Calculations on the N 1s photoelectron line of inverse perovskite InTi3N (reference: TiN, in space group 225) with DFT-r2SCAN yield a core-level binding energy referenced to the Fermi level of 397.26 eV, a binding energy shift ΔEB of 0.09 eV, an initial-state shift of 0.05 eV and a final-state relaxation component of ΔBE of 0.04 eV.